Calculated properties

According to r2SCAN+rVV10, an inhibitor layer of (dimethylamino)dimethyl(3,3,3-trifluoropropyl)silane (bound by SiMe2(C2H4CF3)(NMe2) → SiC7H15NF3* + ½ H2) on bare molybdenum(110) (1.54 nm² supercell) (remark: this method missed its lab check on layers' densities and losses) has a coverage-dependent reaction energy per added molecule (0 to 0.7 molecules per nm²) of -1.74 eV.

At the transition-state theory on optB88-vdW//r2SCAN+rVV10 level, tetrakis(tert-butoxo)hafnium adsorbed on bare amorphous Al2O3 (1.11 nm² cell, gas at 10 Pa) (remark: not checked against measurements; crowded by its periodic images; one patch of a glass that a learned potential made) shows a log10 of the equilibrium fractional coverage by the intact molecule at 250 °C, ignoring reactions of 0.0.

According to r2SCAN+rVV10, MoO2Cl2 adsorbed on a full inhibitor layer of aniline (bound by aniline → C6H6N* + ½ H2; 3.3 per nm²), less one molecule per cell, on bare ruthenium(10-10) (0.92 nm² supercell) (remark: not checked against measurements; r2SCAN+rVV10's magnetism here may be an artefact) has an adsorption energy for molecular (undissociated) adsorption, negative if favourable of -2.57 eV.

According to transition-state theory on optB88-vdW//r2SCAN+rVV10, the reaction [C2H4S2]H* + Ru(EtCp)2 → [C2H4S2]Ru(EtCp)* + EtCpH (Ru(EtCp)2 = bis(ethylcyclopentadienyl)ruthenium) at a full inhibitor layer of 1,2-ethanedithiol (bound by ethanedithiol → C2H5S2* + ½ H2; 6.1 per nm²), less one molecule per cell, on bare copper(111) (1.48 nm² surface unit cell, gas-phase pressure of 10 Pa) (remark: not checked against measurements; a higher saddle may lie on the way; an unconfirmed saddle; the reference layer relaxed to a lower form; with estimated vibrations) has an Arrhenius activation energy Ea with the adsorbed state as initial state, T = 250 °C of 1.11 eV, a log10 of the first-order rate constant for reaction of the adsorbed species, in s⁻¹, at 250 °C of 3.2, a decadic logarithm of the reverse reaction rate constant, k in s⁻¹, at 250 °C of 3.1 and a log10 of forward reaction events per site per second at 250 °C, disregarding the reverse reaction of -1.9.

At the optB88-vdW//r2SCAN+rVV10 level, the reaction CoCp2 → C10H9Co* + H* (by C-H scission, with the H going to the surface's N; CoCp2 = bis(cyclopentadienyl)cobalt) on bare TiN(100) surface (1.16 nm² supercell) (remark: not checked against measurements) shows a reaction energy from the separated reactants to the adsorbed products of -0.01 eV.

At the rev-vdW-DF2//r2SCAN+rVV10 level, the reaction Ru(tmm)(CO)3 → RuC7H6O3* (in which the surface's O-H bond parts; Ru(tmm)(CO)3 = tricarbonyl(trimethylenemethane)ruthenium) at a full inhibitor layer of (dimethylamino)trimethylsilane (bound by SiMe3(NMe2) + H* → SiC3H9* + C2H7N; 3.1 per nm²) on hydroxylated monoclinic HfO2(-111) slab with a terminal OH density of 2.3 nm⁻² and a bridging OH density of 2.3 nm⁻² (1.31 nm² supercell) (remark: not checked against measurements; other bonds change too) shows a reaction energy from the separated reactants to the adsorbed products of 3.02 eV.

At the optB88-vdW//r2SCAN+rVV10 level, the reaction C6H9* + H2 → hexyne + H* at a full inhibitor layer of 3-hexyne (bound by hexyne → C6H9* + H*; 2.6 per nm²) on clean TiSi2(001) with the C54 structure (1.57 nm² supercell) (remark: r2SCAN+rVV10 missed its lab check on layers' densities and losses; the slab has a lower form) shows an activation energy from the adsorbed state of 0.62 eV, a TS energy relative to separated reactants of 0.56 eV and a largest on-path barrier, referenced to a local minimum along the path of 0.70 eV.

At the transition-state theory on optB88-vdW//r2SCAN+rVV10 level, the reaction Ge2H6 → GeH2(GeH3)* + H* on bare Ge(100), with buckled dimers (p(2×2)) (1.28 nm² cell, gas at 10 Pa) (remark: r2SCAN+rVV10 missed its lab check on sticking probabilities; a lower path may exist) shows an Arrhenius activation energy Ea with the adsorbed state as initial state, T = 250 °C of 0.46 eV, a log10 of the first-order rate constant for reaction of the adsorbed species, in s⁻¹, at 250 °C of 7.3, a decadic logarithm of the reverse reaction rate constant, k in s⁻¹, at 250 °C of 0.0 and a log10 of forward reaction events per site per second at 250 °C, disregarding the reverse reaction of 0.6.

According to transition-state theory on r2SCAN+rVV10, the reaction C4H12NSi* + H2 → C4H13NSi + H* at a full inhibitor layer of bis(dimethylamino)dimethylsilane (bound by SiMe2(NMe2)2 + H* → SiC4H12N* + C2H7N; 1.9 per nm²) on disordered RuO2 layer on Ru(0001), with 3.8 OH per nm² (a model of ruthenium's native oxide) (1.57 nm² cell, gas at 10 Pa) (remark: this method missed its lab check on layers' densities and losses; one patch of a glass that a learned potential made; the reference surface relaxed to a lower form; with estimated vibrations) has a lg(A/s⁻¹) for the forward reaction of the adsorbed reactant, T = 250 °C of 11.6 and a log10 of the first-order rate constant for reaction of the adsorbed species, in s⁻¹, at 250 °C of -6.8.

At the rev-vdW-DF2//r2SCAN+rVV10 level, the reaction O-H* + Ru(EtCp)2 → O-Ru(EtCp)* + EtCpH (Ru(EtCp)2 = bis(ethylcyclopentadienyl)ruthenium) at a full inhibitor layer of bis(dimethylamino)dimethylsilane (bound by SiMe2(NMe2)2 + H* → SiC4H12N* + C2H7N; 2.0 per nm²), less one molecule per cell, on amorphous MoO3 with 4.1 OH per nm² (a model of molybdenum's native oxide) (1.46 nm² cell) (remark: not checked against measurements; from a constrained structure, not a true saddle; one patch of a glass that a learned potential made) shows a TS energy relative to separated reactants of 0.93 eV and a ΔETS, inhibited minus uninhibited surface, each at its best site of 0.91 eV.

According to r2SCAN+rVV10, bis(acetylacetonato)dioxomolybdenum adsorbed on bare platinum(111) (1.67 nm² supercell) has a change in the surface-normal dipole moment per cell on adsorption, positive if its positive end is on the vacuum side of 0.50 e Å, a work-function shift on adsorption of -0.53 eV, a ZPE correction to the adsorption energy of -0.04 eV and an entropy change on adsorption (harmonic approximation, 250 °C, 1 bar) of -305 J/(mol K).

According to transition-state theory on rev-vdW-DF2//r2SCAN+rVV10 (no better than guessing on published processes), the initial uptake of (benzene)(1,3-cyclohexadiene)ruthenium with no inhibitor on bare C54-TiSi2(001) versus amorphous SiO2 with 4.1 OH per nm² (precursor at 10 Pa) (remark: this method missed its lab check on sticking probabilities; first steps on ideal surfaces, not a film's selectivity; one patch of a glass that a learned potential made; the limits are for a further step that takes 1 s or no time; the slab has a lower form; this approach missed its lab check on selectivity; uptake on SiO2 may be too low; uptake on TiSi2(001) may be too high) has a lower bound of log10 of the TiSi2(001)-to-SiO2 uptake-rate ratio at 150 °C of 2.7, a lower bound of log10 of the TiSi2(001)-to-SiO2 uptake-rate ratio at 250 °C of 3.2, a lower bound of log10 of the TiSi2(001)-to-SiO2 uptake-rate ratio at 350 °C of 3.6, an upper limit of log10 of the uptake rate on TiSi2(001) over that on SiO2 at 150 °C of 6.0, an upper limit of log10 of the uptake rate on TiSi2(001) over that on SiO2 at 250 °C of 8.6 and an upper limit of log10 of the uptake rate on TiSi2(001) over that on SiO2 at 350 °C of 10.3.